At the r2SCAN+rVV10 level, polar Pca21 HfO₂ containing 6.25 La atoms per 100 cation sites and 1.56 compensating vacancies per 100 O sites (dopants successively filling adjacent cation sheets normal to [001]) (Hf₃₀La₂O₆₃ supercell, cell shape and volume relaxed to zero stress) shows an average Bader charge per O atom of -1.37 e.